DFT results

CdFeOS in R3m, -1.5% uniaxial strain along [0001] | PET-OMat-S (machine-learned potential) (remark: doubtful: it relaxed to a cell whose proportions differ from the given one's by over 8%) | ΔE vs. the undeformed cell: 1.337 meV per atom | applied uniaxial stress (σ > 0 for tension): -1.773 GPa
PPbSY in P4/mmm, -1.2% biaxial strain in the (001) plane | r²SCAN | ΔE vs. the undeformed cell: 4.787 meV per atom | average in-plane stress (σ_xx + σ_yy)/2 (tensile > 0): -2.624 GPa
GeSe2Sn in R-3m, -1.2% biaxial strain in the (0001) plane | LDA | ΔE vs. the undeformed cell: 2.172 meV per atom | average in-plane stress (σ_xx + σ_yy)/2 (tensile > 0): -1.262 GPa
SrAg2Si2 in I4/mmm, +3% biaxial strain in the (001) plane, other dimensions held | PET-MAD-S 1.6 (machine-learned potential) | ΔE vs. the undeformed cell: 16.42 meV per atom | average in-plane stress (σ_xx + σ_yy)/2 (tensile > 0): 4.058 GPa
cubic SrTiO3 in Pm-3m, +4.5% biaxial strain in the (001) plane | PET-OMAD-S (machine-learned potential) | ΔE vs. the undeformed cell: 48.18 meV per atom | average in-plane stress (σ_xx + σ_yy)/2 (tensile > 0): 13.43 GPa
GaBP2 in R3m, -2% biaxial strain in the (0001) plane | PBE+D4 | ΔE vs. the undeformed cell: 9.980 meV per atom | average in-plane stress (σ_xx + σ_yy)/2 (tensile > 0): -5.323 GPa
Cd2S2SeZn in I-4m2, +0.5% biaxial strain in the (001) plane | LDA | ΔE vs. the undeformed cell: 0.204 meV per atom | average in-plane stress (σ_xx + σ_yy)/2 (tensile > 0): 0.275 GPa
Ti2ZrSnO8 in I-4, -1.2% uniaxial strain along [001] | PET-OMAD-S+D3(BJ) (machine-learned potential) | ΔE vs. the undeformed cell: 1.049 meV per atom | applied uniaxial stress (σ > 0 for tension): -2.768 GPa
PtS2 in P-3m1, -0.5% uniaxial strain along [11-20] | MACE-MPA-0+D3(BJ) (machine-learned potential) (remark: doubtful: it relaxed to a cell whose proportions differ from the given one's by over 8%) | ΔE vs. the undeformed cell: 0.183 meV per atom | applied uniaxial stress (σ > 0 for tension): -0.638 GPa
Ga2InN4Sc in P3m1, -1% uniaxial strain along [0001] | GGA-PBEsol | ΔE vs. the undeformed cell: 0.858 meV per atom | applied uniaxial stress (σ > 0 for tension): -2.151 GPa
Hf2O8SiTi in I-4m2, -1.2% uniaxial strain along [110] | AM05 | ΔE vs. the undeformed cell: 0.863 meV per atom | applied uniaxial stress (σ > 0 for tension): -1.806 GPa
Pb4Se5Sn in I4/mmm, +2% biaxial strain in the (001) plane, other dimensions held | PET-OMAD-S (machine-learned potential) | ΔE vs. the undeformed cell: 8.914 meV per atom | average in-plane stress (σ_xx + σ_yy)/2 (tensile > 0): 2.403 GPa
MgZnO2 in R-3m, -0.8% uniaxial strain along [1-100] | GGA-PBEsol | ΔE vs. the undeformed cell: 0.520 meV per atom | applied uniaxial stress (σ > 0 for tension): -2.001 GPa
Se2SnTe2Zr, sheet, -1.5% biaxial strain in its plane | MACE-MPA-0 (machine-learned potential) | ΔE vs. the undeformed cell: 3.955 meV per atom | mean normal membrane stress (tension positive): -0.933 N/m
rock-salt ScBi in Fm-3m, +1% uniaxial strain along [111] | PET-MAD-S 1.6 (machine-learned potential) | ΔE vs. the undeformed cell: 0.177 meV per atom | applied uniaxial stress (σ > 0 for tension): 0.287 GPa
Bi2Te3 in R-3m, +1.6% biaxial strain in the (0001) plane | LDA | ΔE vs. the undeformed cell: 3.554 meV per atom | average in-plane stress (σ_xx + σ_yy)/2 (tensile > 0): 1.055 GPa
Ge2Si in I-4m2, +1% biaxial strain in the (001) plane | LDA | ΔE vs. the undeformed cell: 1.881 meV per atom | average in-plane stress (σ_xx + σ_yy)/2 (tensile > 0): 1.411 GPa
As2Se3, sheet, +2.4% uniaxial strain in its plane, at right angles to a shortest lattice vector, other dimensions held | MACE-MPA-0+D3(BJ) (machine-learned potential) | ΔE vs. the undeformed cell: 1.261 meV per atom | uniaxial stress as force per unit width (positive for tension): 0.473 N/m
AgInPCl in P3m1, +3% biaxial strain in the (10-10) plane | revPBE | ΔE vs. the undeformed cell: 10.40 meV per atom | average in-plane stress (σ_xx + σ_yy)/2 (tensile > 0): 1.821 GPa
AgCoO2 in R-3m, +1.5% uniaxial strain along [0001], other dimensions held | r²SCAN | ΔE vs. the undeformed cell: 3.109 meV per atom | applied uniaxial stress (σ > 0 for tension): 5.971 GPa
As, sheet, +3% uniaxial strain in its plane, at right angles to a shortest lattice vector | SevenNet-l3i5 (machine-learned potential) | ΔE vs. the undeformed cell: 1.864 meV per atom | uniaxial stress as force per unit width (positive for tension): 0.454 N/m
Cd2HgS3 in Imm2, -1.5% biaxial strain in the (001) plane | GGA-PBE | ΔE vs. the undeformed cell: 1.635 meV per atom | average in-plane stress (σ_xx + σ_yy)/2 (tensile > 0): -0.664 GPa
γ-Ge3N4, +1% biaxial strain in the (111) plane | LDA | ΔE vs. the undeformed cell: 3.247 meV per atom | average in-plane stress (σ_xx + σ_yy)/2 (tensile > 0): 5.987 GPa
MoO12W3 in Pmm2, +0.75% biaxial strain in the (100) plane | MACE-MPA-0 (machine-learned potential) | ΔE vs. the undeformed cell: 1.092 meV per atom | average in-plane stress (σ_xx + σ_yy)/2 (tensile > 0): 1.583 GPa